Computed values

formula & space group & method & result \\
\hline
Te$_2$O$_5$ & No. 4 & DFT (r2SCAN) & single-axis rms displacement u$_{rms}$ (Te, 298 K) 0.071 Å; single-axis rms displacement u$_{rms}$ (O, 298 K) 0.093 Å \\
O1-NiO$_2$ & - & r²SCAN+U+rVV10 & single-axis rms displacement u$_{rms}$ (Ni, 298 K) 0.065 Å; single-axis rms displacement u$_{rms}$ (O, 298 K) 0.076 Å \\
LaRhSbO6 & P312 & DFT (r2SCAN) & single-axis rms displacement u$_{rms}$ (La, 298 K) 0.080 Å; single-axis rms displacement u$_{rms}$ (Rh, 298 K) 0.062 Å; single-axis rms displacement u$_{rms}$ (Sb, 298 K) 0.064 Å; single-axis rms displacement u$_{rms}$ (O, 298 K) 0.088 Å \\
SrPtWO$_6$ & No. 149 & DFT (r2SCAN) & single-axis rms displacement u$_{rms}$ (Sr, 298 K) 0.092 Å; single-axis rms displacement u$_{rms}$ (Pt, 298 K) 0.068 Å; single-axis rms displacement u$_{rms}$ (W, 298 K) 0.073 Å; single-axis rms displacement u$_{rms}$ (O, 298 K) 0.094 Å \\
InSiTe$_3$ & No. 12 & r²SCAN+rVV10 & single-axis rms displacement u$_{rms}$ (In, 298 K) 0.132 Å; single-axis rms displacement u$_{rms}$ (Si, 298 K) 0.112 Å; single-axis rms displacement u$_{rms}$ (Te, 298 K) 0.118 Å \\
GaAlVF$_6$ & No. 149 & r²SCAN+U & single-axis rms displacement u$_{rms}$ (Ga, 298 K) 0.180 Å; single-axis rms displacement u$_{rms}$ (Al, 298 K) 0.117 Å; single-axis rms displacement u$_{rms}$ (V, 298 K) 0.117 Å; single-axis rms displacement u$_{rms}$ (F, 298 K) 0.143 Å \\
Ba$_2$InGaSe$_5$ & No. 36 & r²SCAN+rVV10 & single-axis rms displacement u$_{rms}$ (Ba, 298 K) 0.114 Å; single-axis rms displacement u$_{rms}$ (In, 298 K) 0.127 Å; single-axis rms displacement u$_{rms}$ (Ga, 298 K) 0.114 Å; single-axis rms displacement u$_{rms}$ (Se, 298 K) 0.119 Å \\
In$_2$AlAsSe$_3$ & No. 8 & r²SCAN+rVV10 & single-axis rms displacement u$_{rms}$ (In, 298 K) 0.119 Å; single-axis rms displacement u$_{rms}$ (Al, 298 K) 0.109 Å; single-axis rms displacement u$_{rms}$ (As, 298 K) 0.103 Å; single-axis rms displacement u$_{rms}$ (Se, 298 K) 0.122 Å \\
CdAl$_4$P$_4$Se & No. 160 & DFT (r2SCAN) & single-axis rms displacement u$_{rms}$ (Cd, 298 K) 0.128 Å; single-axis rms displacement u$_{rms}$ (Al, 298 K) 0.089 Å; single-axis rms displacement u$_{rms}$ (P, 298 K) 0.085 Å; single-axis rms displacement u$_{rms}$ (Se, 298 K) 0.110 Å \\
YBiV$_2$O$_8$ & No. 119 & DFT (r2SCAN) & single-axis rms displacement u$_{rms}$ (Y, 298 K) 0.073 Å; single-axis rms displacement u$_{rms}$ (Bi, 298 K) 0.081 Å; single-axis rms displacement u$_{rms}$ (V, 298 K) 0.070 Å; single-axis rms displacement u$_{rms}$ (O, 298 K) 0.102 Å \\
MgMnSe2 & R3m & r²SCAN+rVV10 & single-axis rms displacement u$_{rms}$ (Mg, 298 K) 0.130 Å; single-axis rms displacement u$_{rms}$ (Mn, 298 K) 0.132 Å; single-axis rms displacement u$_{rms}$ (Se, 298 K) 0.123 Å \\
CaIr(BO$_3$)$_2$ & No. 148 & DFT (r2SCAN) & single-axis rms displacement u$_{rms}$ (Ca, 298 K) 0.081 Å; single-axis rms displacement u$_{rms}$ (Ir, 298 K) 0.058 Å; single-axis rms displacement u$_{rms}$ (B, 298 K) 0.073 Å; single-axis rms displacement u$_{rms}$ (O, 298 K) 0.084 Å \\
MgCd$_2$Te$_3$ & No. 9 & r²SCAN+rVV10 & single-axis rms displacement u$_{rms}$ (Mg, 298 K) 0.145 Å; single-axis rms displacement u$_{rms}$ (Cd, 298 K) 0.155 Å; single-axis rms displacement u$_{rms}$ (Te, 298 K) 0.133 Å \\
LuAgSe$_2$ & No. 19 & DFT (r2SCAN) & single-axis rms displacement u$_{rms}$ (Ag, 298 K) 0.171 Å; single-axis rms displacement u$_{rms}$ (Lu, 298 K) 0.098 Å; single-axis rms displacement u$_{rms}$ (Se, 298 K) 0.100 Å \\
InGaSiF$_6$ & No. 156 & DFT (r2SCAN) & single-axis rms displacement u$_{rms}$ (In, 298 K) 0.264 Å; single-axis rms displacement u$_{rms}$ (Ga, 298 K) 0.257 Å; single-axis rms displacement u$_{rms}$ (Si, 298 K) 0.176 Å; single-axis rms displacement u$_{rms}$ (F, 298 K) 0.227 Å \\
CdZn$_2$O$_3$ & No. 9 & DFT (r2SCAN) & single-axis rms displacement u$_{rms}$ (Cd, 298 K) 0.105 Å; single-axis rms displacement u$_{rms}$ (Zn, 298 K) 0.094 Å; single-axis rms displacement u$_{rms}$ (O, 298 K) 0.095 Å \\
PbMgO$_3$ & No. 161 & DFT (r2SCAN) & single-axis rms displacement u$_{rms}$ (Pb, 298 K) 0.061 Å; single-axis rms displacement u$_{rms}$ (Mg, 298 K) 0.073 Å; single-axis rms displacement u$_{rms}$ (O, 298 K) 0.076 Å \\
Mn$_2$CrGeS$_6$ & No. 146 & DFT (r2SCAN) & single-axis rms displacement u$_{rms}$ (Mn, 298 K) 0.085 Å; single-axis rms displacement u$_{rms}$ (Cr, 298 K) 0.080 Å; single-axis rms displacement u$_{rms}$ (Ge, 298 K) 0.099 Å; single-axis rms displacement u$_{rms}$ (S, 298 K) 0.088 Å \\
SrHfGe$_2$O$_7$ & No. 5 & DFT (r2SCAN) & single-axis rms displacement u$_{rms}$ (Sr, 298 K) 0.099 Å; single-axis rms displacement u$_{rms}$ (Hf, 298 K) 0.063 Å; single-axis rms displacement u$_{rms}$ (Ge, 298 K) 0.066 Å; single-axis rms displacement u$_{rms}$ (O, 298 K) 0.093 Å \\
InGeAsS & No. 156 & r²SCAN+rVV10 & single-axis rms displacement u$_{rms}$ (In, 298 K) 0.120 Å; single-axis rms displacement u$_{rms}$ (Ge, 298 K) 0.112 Å; single-axis rms displacement u$_{rms}$ (As, 298 K) 0.110 Å; single-axis rms displacement u$_{rms}$ (S, 298 K) 0.120 Å \\
ordered AgSe$_{0.5}$S$_{1.5}$ & No. 9 & DFT (r2SCAN) & single-axis rms displacement u$_{rms}$ (Ag, 298 K) 0.192 Å; single-axis rms displacement u$_{rms}$ (Se, 298 K) 0.126 Å; single-axis rms displacement u$_{rms}$ (S, 298 K) 0.140 Å \\
TlCuPO$_4$ & No. 15 & DFT (r2SCAN) & single-axis rms displacement u$_{rms}$ (Tl, 298 K) 0.145 Å; single-axis rms displacement u$_{rms}$ (Cu, 298 K) 0.100 Å; single-axis rms displacement u$_{rms}$ (P, 298 K) 0.095 Å; single-axis rms displacement u$_{rms}$ (O, 298 K) 0.122 Å \\
CdS & R3m & r²SCAN+rVV10 & single-axis rms displacement u$_{rms}$ (Cd, 298 K) 0.140 Å; single-axis rms displacement u$_{rms}$ (S, 298 K) 0.126 Å \\
TlRaIO$_6$ & No. 149 & DFT (r2SCAN) & single-axis rms displacement u$_{rms}$ (Tl, 298 K) 0.100 Å; single-axis rms displacement u$_{rms}$ (Ra, 298 K) 0.104 Å; single-axis rms displacement u$_{rms}$ (I, 298 K) 0.087 Å; single-axis rms displacement u$_{rms}$ (O, 298 K) 0.125 Å \\